First-principles data

[r2SCAN meta-GGA] monoclinic NaCuScCl₅ (C2/c, no. 15): energy separation between the two highest valence bands = 0.00 eV
[r2SCAN meta-GGA] BaSiTeO6 (P312): energy separation between the two highest valence bands = 0.05 eV
[r2SCAN meta-GGA] tetragonal SrPbF₄ (P4/mmm, no. 123): energy separation between the two highest valence bands = 1.58 eV
[r2SCAN meta-GGA] LaIrF6 (P-31c): energy separation between the two highest valence bands = 0.00 eV
[r²SCAN+rVV10] K4TlBr5 (Immm): energy separation between the two highest valence bands = 1.07 eV
[r2SCAN meta-GGA] triclinic Ba₉Nb₂(N₃)N₉ (P1̄, no. 2): energy separation between the two highest valence bands = 0.00 eV
[r²SCAN+rVV10] triclinic PbVF₇ (P1̄, no. 2): energy separation between the two highest valence bands = 0.53 eV
[r2SCAN meta-GGA] trigonal AlSiCN (P3m1, no. 156): energy separation between the two highest valence bands = 0.00 eV
[r²SCAN+rVV10] tetragonal Ra₃Zr₂S₇ (I4/mmm, no. 139): energy separation between the two highest valence bands = 0.00 eV
[r²SCAN+rVV10] BaLaCuTeSe2 (Cmcm): energy separation between the two highest valence bands = 0.09 eV
[r2SCAN meta-GGA] tetragonal Zn₂SnSiP₄ (I4̄, no. 82): energy separation between the two highest valence bands = 0.00 eV
[r²SCAN+rVV10] rhombohedral KNa₂DyCl₆ (R3, no. 146): energy separation between the two highest valence bands = 0.00 eV
[r2SCAN meta-GGA] triclinic Zr₂ON₂ (P1, no. 1): energy separation between the two highest valence bands = 0.01 eV
[r2SCAN meta-GGA] cubic Sr₇CaTi₈O₂₄ (Pm3̄m, no. 221): energy separation between the two highest valence bands = 0.00 eV
[r2SCAN meta-GGA] trigonal BaZn₂V₂O₈ (P3̄, no. 147): energy separation between the two highest valence bands = 0.00 eV
[r²SCAN+rVV10] tetragonal Tl₂NbOCl₅ (I4mm, no. 107): energy separation between the two highest valence bands = 0.04 eV